{"compound": "monoclinic C11H16ClN5O2", "space_group": "Cc, monoclinic", "method": "r2SCAN+rVV10", "electron density of states mass [m_e]": 16, "effective density of conduction states at 300 K [per cm³]": 1.6e+21, "distance to the next conduction band [eV]": 0.00, "hole mass [m_e]": 3.8, "hole density of states mass [m_e]": 5.5, "effective density of valence states at 300 K [per cm³]": 3.3e+20}
{"compound": "monoclinic Rb3IrF7", "space_group": "Cm, monoclinic", "method": "DFT-r2SCAN", "electron density of states mass [m_e]": 22, "effective density of conduction states at 300 K [per cm³]": 2.6e+21, "distance to the next conduction band of its spin [eV]": 2.88, "distance to the conduction bottom of the other spin [eV]": 2.53, "hole mass [m_e]": 34, "hole density of states mass [m_e]": 11}
{"compound": "tetragonal Sr2NdCu2NbO8", "space_group": "I4/mcm, tetragonal", "method": "DFT-r2SCAN", "electron density of states mass [m_e]": 1.7, "effective density of conduction states at 300 K [per cm³]": 5.3e+19, "distance to the next conduction band of its spin [eV]": 0.03, "hole mass [m_e]": 0.64, "hole density of states mass [m_e]": 3.2, "effective density of valence states at 300 K [per cm³]": 1.5e+20}
{"compound": "tetragonal Cs2OsBr2Cl4", "space_group": "I4/mmm, tetragonal", "method": "r2SCAN+rVV10", "electron density of states mass [m_e]": 11, "effective density of conduction states at 300 K [per cm³]": 9.1e+20, "distance to the next conduction band of its spin [eV]": 0.01, "hole mass [m_e]": 4.3, "hole density of states mass [m_e]": 3.4, "effective density of valence states at 300 K [per cm³]": 1.6e+20}